Computed values

LAK on r²SCAN geometries gives an O atom (bonded to 1 In, 1 Ga and 1 Zn; 2.87 Å from the defect) at interstitial H (charge -1; as H on metal; nearest metals Ga at 1.6 Å, In at 2.5 Å, In at 2.5 Å, Zn at 2.6 Å and Ga at 2.6 Å) in amorphous InGaZnO4 of low density (5.53 g/cm³) (remark: such values missed their lab check; a learned potential made the glass; usually not the lowest form at this charge) a C_Q(¹⁷O) of 4.22 MHz.